First-principles data

PBEsol gives HfZr5N6 (P2/m) (+2.4% biaxial strain in the (001) plane, other dimensions held) a density of states within about 0.4 eV of the Fermi level of 0.334 states/eV per atom, an energy relative to the unstrained cell of 25.30 meV/atom and a mean in-plane stress, positive in tension of 13.52 GPa. r2SCAN gives Co₂Si (dicobalt silicide) (No. 139) a density of states within about 0.4 eV of the Fermi level of 0.624 states/eV per atom, a spin polarisation near the Fermi level of -39.80 % and a largest spin moment on one atom of 1.063 μB. PBEsol gives Sn₂SiGe₃ (No. 8) (+1.5% uniaxial strain along [010]) a density of states within about 0.4 eV of the Fermi level of 0.122 states/eV per atom, an energy relative to the unstrained cell of 1.589 meV/atom and a uniaxial stress, positive in tension of 1.342 GPa. PBEsol predicts that Au3Cu5Sn8 (Pm) has a density of states within about 0.4 eV of the Fermi level of 0.325 states/eV per atom. AM05 predicts that MgCr4O8 (F-43m) (spins alternating (001) planes) (remark: doubtful) has a density of states within about 0.4 eV of the Fermi level of 0.640 states/eV per atom. PBEsol predicts that Pb5Ge7 (C2) has a density of states within about 0.4 eV of the Fermi level of 0.439 states/eV per atom. PBEsol gives the hafnium titanium iridium silicide Hf₂Ti₅IrSi₈ (No. 6) (+1.2% biaxial strain in the (010) plane) a density of states within about 0.4 eV of the Fermi level of 0.486 states/eV per atom, an energy relative to the unstrained cell of 3.500 meV/atom and a mean in-plane stress, positive in tension of 3.062 GPa. LAK predicts that the tin silicide SnSi₂ (No. 12) has a density of states within about 0.4 eV of the Fermi level of 0.096 states/eV per atom. r2SCAN predicts that TaNbCN (No. 31) has a density of states within about 0.4 eV of the Fermi level of 0.488 states/eV per atom. r2SCAN predicts that Ru2RhCo (Pmm2) (+3% biaxial strain in the (001) plane, other dimensions held) has a density of states within about 0.4 eV of the Fermi level of 1.105 states/eV per atom and a largest spin moment on one atom of 1.954 μB. r2SCAN predicts that HfCo₆Ge₃Si₃ (No. 187) has a density of states within about 0.4 eV of the Fermi level of 0.541 states/eV per atom. GFN1-xTB (tight binding) predicts that SbB₇N₈ (No. 35) has a density of states within about 0.4 eV of the Fermi level of 0.194 states/eV per atom. LDA gives intermetallic Ru₁₁Ni (No. 25) a density of states within about 0.4 eV of the Fermi level of 0.951 states/eV per atom. PBEsol gives GeMoO₅ (No. 31) a density of states within about 0.4 eV of the Fermi level of 0.148 states/eV per atom. LDA predicts that ScRh3Co3P4 (Pm) (-1.2% uniaxial strain along [010]) has a density of states within about 0.4 eV of the Fermi level of 0.589 states/eV per atom. PBE predicts that the cobalt gold silicide CoAu₆Si (No. 123) has a density of states within about 0.4 eV of the Fermi level of 0.739 states/eV per atom and a largest spin moment on one atom of 1.744 μB.